Simulation summary

With RPBE//rev-vdW-DF2, we obtain for the reaction Ti(N(CH3)2)2Cl2* → Ti(N(CH3)2)2Cl* + Cl* on Al-terminated γ-TiAl(110) precovered with 7.3 CH3 per nm² (1.37 nm² cell) (remark: the barrier may be far too high, as the path may not begin at the reactant's lowest pose; the surface itself rearranges; counts from the reactant's rearranged layer; it binds differently on the clean surface) a transition-state energy relative to that on the clean surface, both referenced to the gas phase of 1.87 eV.

Calculations on the Ti_{Hf}–V_{O} center in ferroelectric orthorhombic HfO2 (charge -2, spin 1, on the O site with 4 Hf at a mean 2.18 Å, about C1 symmetry, nucleus: Hf with 6 O at 2.06 to 2.22 Å, 3.21 Å from the atom with the most spin) with HSE (remark: the electron may be partly the host's own) yield a ∫(ρ↑ − ρ↓) dV over the atom's Voronoi cell of 0.023 electrons, a p-orbital spin population in the atom's PAW sphere of 0.001 electrons and a d contribution to the site's PAW-sphere spin magnetisation of 0.011 electrons.

With ωB97X-D3(BJ), we obtain for gaseous W(CH3)Br4 a permanent dipole moment of 1.63 D.

With r²SCAN, we obtain for Rh_i in amorphous GeS2 (charge 0, mean over cells' lowest sites) (remark: a learned potential made the glass; the guest binds to a flaw of the glass in some cells) a Bader effective charge of Rh, positive for electron loss of 0.19 e and a total magnetization of 1 Bohr magnetons.

Calculations on a single Al adatom on monolayer MoSe2 with GGA-PBEsol (remark: the same calculation in r2SCAN+rVV10 missed its lab check on metal adatoms) yield an energy change on adsorbing an isolated atom on the surface (negative if bound) of -1.547 eV.

Calculations on a Zn atom (bonded to 4 O; 3.71 Å from the defect) at an O vacancy (charge 0; the missing O was bonded to 2 In and 1 Ga; nearest metals In at 1.7 Å, Ga at 1.8 Å, In at 2.6 Å, Zn at 3.7 Å and Ga at 3.8 Å) in amorphous In-Ga-Zn-O (In:Ga:Zn = 10:1:1) with r²SCAN (remark: not checked against measurements; a learned potential made the glass; with the core hole its sign may differ) yield an initial-state contribution to the Zn 1s binding energy shift from the average over Zn atoms in the defect-free film of 0.26 eV and an initial-state Zn 1s core-level shift (CLS) from the same atom's binding energy in the pristine structure of -0.08 eV.

Calculations on C on O's site with added H near the interface of amorphous SiO2 on amorphous InGaZnO4 (2.5 Å into the amorphous InGaZnO4 from interface 2) with r²SCAN (remark: one site in one model; includes a wider rearrangement of the stack; an unsure charge correction; its depth differs with its charge; not checked against measurements) yield a binding energy Eb referenced to an isolated H atom, positive for a bound state, with the defect charge unchanged at +3 of 3.58 eV.

Calculations on the ligand transfer F* + SiBr4 → Br* + SiFBr3, which hands Br to a top Al atom (originally bonded to 2 O and 2 F) on a-Al2O3 with 7.2 F/nm² (1.11 nm² cell) with HSE06-D3(BJ)//r2SCAN+rVV10 (remark: r2SCAN+rVV10 missed its lab check on barriers; one patch of a glass that a learned potential made; the surface is metastable, as it has a lower form) yield a reaction barrier with respect to the adsorbed reactant of 0.80 eV, an ETS − E_separated reactants of -0.06 eV, a backward barrier from the adsorbed product state of 0.79 eV and an overall energy barrier, desorption included (largest energy rise from any state to any later state) of 0.80 eV.

Calculations on the reaction C2H5* + H* → C2H6(g) (recombinative desorption) at two top atoms that face each other across a trough (Al-C2H5 and As-H) on otherwise bare AlAs(110) (1.36 nm² cell) with RPBE//r2SCAN+rVV10 (remark: not checked against measurements) yield a ΔE_rxn (separated products) of -0.99 eV, a ΔE(ads. products), pre-desorption reaction energy of -0.78 eV and an energy needed to release the adsorbed product into the gas phase of -0.20 eV.

With PBEsol on HSE06 geometries, we obtain for the Al_{Si}–Al_{Si} center in 4H-SiC (4H polytype, charge -1, spin 1/2, on the hexagonal site of Si and the hexagonal site of Si, about Cs symmetry, nucleus: C with 4 Si at 1.87 to 1.89 Å, 2.99 Å from the atom with the most spin, mean of 2 alike) a carbon-13 contact hyperfine coupling of 1.19 MHz, a ¹³C anisotropic hyperfine parameter b (A∥ = a + 2b) of 2.52 MHz and a ∫(ρ↑ − ρ↓) dV over the atom's Voronoi cell of 0.022 electrons.

Calculations on an I atom (bonded to 3 Pt of the surface; one of 2 alike) of reacted SiH2I2 (split into SiH (on Pt), H (on Pt) and 2 × I (on Pt)) on bare Pt(111) (coverage 0.94 per nm²) with r2SCAN on r2SCAN+rVV10 geometries (remark: other products may be lower) yield an I Bader charge (ground state) of 0.08 e, a Bader charge of I with the core hole (hole charge included) of 0.19 e and a gain in QTAIM electron population of the adsorbate due to the core hole (exaggerates the charge transfer) of 0.92.

Calculations on the Σ3 (22-1)/(001)[1-10] asymmetric tilt grain boundary in fcc Cu (pulled along its normal at 0 K with the lateral lattice held, 42-site bicrystal 2.5 Å across at its narrowest with boundaries 13 Å apart, 450 eV cutoff, strain counted from the clean bicrystal's length, tension positive) with RPBE (remark: not fully relaxed) yield a σn at ε = 18.75% of 10.7 GPa, a σn at ε = 19.5% of 11.2 GPa and a σn at ε = 21% of 10.7 GPa.

Calculations on interstitial H in amorphous Sn-Zn oxide (Sn:Zn = 1:2) (154-atom sample no. 3, Fermi level at the conduction band minimum, against ½H2) with HSE (remark: a learned potential made the glass; not checked against measurements) yield an E_form (q = +1, most stable site) of -1.00 eV and a ΔEf(q = -1) at the lowest-energy site, with q = -1 limited to the hydride of 0.58 eV.

Calculations on the reaction Co(iPr-dad)2* → Co(CH3CH(CH3)NCHCNCH(CH3)CH3)(iPr-dad)* + H* on Si-terminated CoSi2(111) precovered with 0.7 iPr-dad per nm² (1.49 nm² cell, iPr-dad: 1,4-diisopropyl-1,4-diazabutadiene) with harmonic transition-state theory on rev-vdW-DF2 (remark: this method missed its lab check on clean surfaces' barriers; any barrier to entering the layer is left out; may be too fast, as any rise to the separated fragments isn't counted) yield a log10 of the reactive uptake coefficient at 300 °C, excluding site blocking by the layer of -5.2.

With r²SCAN, we obtain for an O atom (neighbours Ga at 1.89 Å (which has 4 O), Zn at 1.93 Å (4 O), Zn at 1.96 Å (4 O); 2.8 Å from the defect) at an O vacancy holding one H (charge -1; as H on metal; the missing O was bonded to 1 Ga and 2 Zn; nearest metals Zn at 1.2 Å, Zn at 1.8 Å, Ga at 1.9 Å, Zn at 3.3 Å and Ga at 3.8 Å) in amorphous InGaZnO4 of low density (5.53 g/cm³) (remark: not checked against measurements; a learned potential made the glass; it may ionize in a larger cell; metals trap two of the electrons, and in HSE06 such forms are almost never as stable as charge +1; without the cell's charged background, about 0.2 eV higher per unit of positive charge; with the core hole its sign may differ) an initial-state contribution to the O 1s binding energy shift from the average over O atoms in the defect-free film of -0.21 eV and an initial-state O 1s core-level shift (CLS) from the same atom's binding energy in the pristine structure of -0.70 eV.

With RPBE//rev-vdW-DF2, we obtain for the reaction N2H4* → 2 NH2* on Ir(211) precovered with 1.6 (MeCp) per nm² (1.82 nm² cell) an activation barrier relative to the adsorbed reactant of 0.10 eV and a reverse activation energy relative to the separately adsorbed products of 2.64 eV.

With rev-vdW-DF2, we obtain for the reaction Rh(MeCp)(chd)(g) + 12 H2O(g) → Rh(s) + C6H6(g) + 6 CO2(g) + 33/2 H2(g) (chd: 1,3-cyclohexadiene) (remark: this method missed its lab check, putting depositions too far uphill) a ΔE_elec of reaction of 5.18 eV, a Gibbs free energy change at 200 °C for gaseous reactants and products each at 1 bar of -3.22 eV, a Gibbs free energy change at 300 °C for gaseous reactants and products each at 1 bar of -4.36 eV and a Gibbs free energy change at 400 °C for gaseous reactants and products each at 1 bar of -5.55 eV.

With optB88-vdW on rev-vdW-DF2 geometries, we obtain for an ordered monolayer of the phosphonic acid C2H7O3P (R-PO(OH)2 → RPO3H* + ½ H2, R = ethyl) on unmodified silver (111) (remark: not checked against measurements; a small difference, which magnifies errors) a ΔE_rxn per additional molecule for a coverage change from 3.47 to 3.97 nm⁻² (exothermic if negative) of -1.9 eV and a ΔE_rxn per additional molecule for a coverage change from 3.97 to 4.63 nm⁻² (exothermic if negative) of -0.8 eV.

With PBEsol on r2SCAN+rVV10 geometries, we obtain for an isolated slab with 6 metal-atom layers built from bulk P21/c Hf0.5Zr0.5O2 in the (-111) orientation (Hf and Zr in alternate planes, with 2 H2O taken up on each face, doped with 2 N for O and 1 O vacancy per 44 Å² cell, dopants in the middle layers) (remark: not checked against measurements; sensitive to the arrangement of H; its sign can depend on which middle layer the dopants took) a doping-induced change in the work function difference between faces (initially higher vacuum-level face minus initially lower) of 0.23 eV.

Calculations on interstitial H in amorphous In-Mg oxide (In:Mg = 5:1) (mean over sites) with HSE06 (relaxed in HSE06) + transition-state theory with r2SCAN prefactors (remark: a learned potential made the glass; not checked against measurements; leaves out hops that are too fast for the theory, which lowers the mean) yield a lg(k/s⁻¹) of the lowest-barrier H⁺ hop to a different O at 400 °C, charge state +1 of 8.9.

With rev-vdW-DF2, we obtain for atomic H adsorbed on Si-terminated tetragonal MoSi2(112) precovered with 9.7 CO per nm² (1.24 nm² cell) (remark: the surface itself rearranges; the layer rearranges into a lower form than its reference; may include a further rebuilding of the surface) a net adsorbate charge (Bader partitioning of the electron density) of -0.57 e, an adsorption-induced work function change of 0.08 eV and a highest harmonic vibrational frequency of the adsorbate of 2116 cm^-1.

Calculations on an In atom (bonded to 4 O; 3.74 Å from the defect) at an O vacancy holding one H (charge -1; as H on metal; the missing O was bonded to 3 In; nearest metals In at 1.9 Å, In at 2.0 Å, In at 3.4 Å, In at 3.5 Å and Zn at 3.5 Å) in amorphous In-Zn-O with In:Zn = 5:1 with HSE06 on r2SCAN geometries (remark: such values missed their lab check, which had only other elements; a learned potential made the glass; it may ionize in a larger cell; metals trap two of the electrons, and in HSE06 such forms are almost never as stable as charge +1) yield a ¹¹⁵In quadrupolar coupling constant C_Q of 315 MHz.

With HSE06 on r2SCAN geometries, we obtain for an O atom (bonded to 3 In; 3.00 Å from the defect) (the lower in coupling of 2 such) at an O vacancy (charge +2; the missing O was bonded to 3 In and 1 Zn; nearest metals Zn at 2.0 Å, In at 2.4 Å, In at 2.5 Å, In at 2.6 Å and In at 3.3 Å) in amorphous In-Zn-O with In:Zn = 2:1 (remark: such values missed their lab check; a learned potential made the glass) a ¹⁷O QCC (C_Q) of -4.44 MHz.

With RPBE//rev-vdW-DF2, we obtain for SiH3Cl* → SiH2Cl* + H* on Cl-precovered Co/Si-terminated CoSi(100) (8.5 Cl/nm²) (1.17 nm² cell) (remark: the surface itself rearranges; it binds differently on the clean surface) a transition-state energy relative to that on the clean surface, both referenced to the gas phase of 2.45 eV.

With BEEF-vdW on rev-vdW-DF2 geometries, we obtain for an ordered monolayer of the amine C4H11N (R-NH2 → RNH2*, R = butyl) on bare tetragonal SrTiO3(001), SrO-ended (4.95 molecules per nm², 3 per cell) (remark: this kind of calculation missed its lab check; such changes were mostly too negative) a work function shift relative to the uncoated surface, from the vacuum potential step in the absence of band bending of -0.31 eV.

With rev-vdW-DF2, we obtain for (CH3)2NNH2 adsorbed on Mo(110) precovered with 2.3 (EtCp) per nm² (1.75 nm² cell) a net adsorbate charge (Bader partitioning of the electron density) of 0.01 e, an adsorption-induced work function change of -0.22 eV and a highest harmonic vibrational frequency of the adsorbate of 3353 cm^-1.

Calculations on Sn on Si's site next to interstitial Ni in diamond cubic Si in Fd-3m (charge +1, spin 1/2, about Cs symmetry, nucleus: Si with 3 Si at 2.34 to 2.36 Å, 1 Ni at 2.38 Å and 1 Sn at 2.66 Å, 2.38 Å from the atom with the most spin, mean of 2 alike) with r2SCAN on HSE06 geometries (remark: sensitive to the k-mesh) yield a ∫(ρ↑ − ρ↓) dV over the atom's Voronoi cell of 0.030 electrons.

Calculations on a C atom (in C2H5; bonded to 3 H and C; one of 3 alike) of reacted AlEt3 (split into Al (on N) and 3 × C2H5 (on Si)) on bare (0001) β-Si3N4 (coverage 0.67 per nm²) with HSE06 ΔSCF on r2SCAN+rVV10 geometries (remark: its lab check passed, but had no case like this; the surface is metastable, as it has a lower form; other products may be lower) yield a binding energy Eb of the carbon 1s level with respect to the vacuum level of the surface without adsorbates (calibrated to one measured line) of 289.76 eV.

Calculations on Zn_{i} in CdTe with HSE yield a nearest-neighbour Zn–Te distance, charge state +2 of 2.72 Å and a nearest-neighbour Zn–Cd distance, charge state 0 of 2.82 Å.

Calculations on the Sb_{Sn}–Zn_{Sn} center in cassiterite (SnO2) (in its lowest form at each charge) with r²SCAN (remark: not checked against measurements) yield a relaxation volume at charge -1, Fermi level at the top of the valence band of -1.7 Å³, a trace of the relaxation volume tensor for q = -1, EF at the CBM of -10.3 Å³, a biaxial strain coefficient of the formation energy ((001) plane, tensile strain positive) in charge state -1, Fermi energy at the valence-band maximum of 8 meV/% and a rate of change of formation energy with axial tensile strain, stress applied along [100] only, charge -1, electron chemical potential at the valence band maximum of 2 meV/%.

With HSE06 ΔSCF on r2SCAN+rVV10 geometries, we obtain for a C atom (in a molecule with no bond to the surface; bonded to 2 O and C) of intact adsorbed EtCOOH on α-cristobalite SiO2 (101) with a trimethylsiloxy grafting density of 2.4 nm⁻² and a surface OH density of 2.4 nm⁻² (coverage 0.61 per nm²) (remark: its lab check passed, but had no case like this; one of several forms of this termination; at best metastable, as a reacted form is lower; less sure, as electrons probably drifted into a level that the hole pulls down) a binding energy Eb of the carbon 1s level with respect to the vacuum level of the surface without adsorbates (calibrated to one measured line) of 294.21 eV.

Calculations on Al(CH3)2 adsorbed on Al-terminated RuAl(100) precovered with 1.9 PF3 per nm² (1.07 nm² cell) with RPBE//rev-vdW-DF2 (remark: the same calculation in rev-vdW-DF2 missed its lab check on clean surfaces) yield a formation energy E_f with respect to solid aluminum and gaseous CH4 and H2 of 1.12 eV and a weakening of adsorption relative to the clean surface (positive if weaker) of -0.34 eV.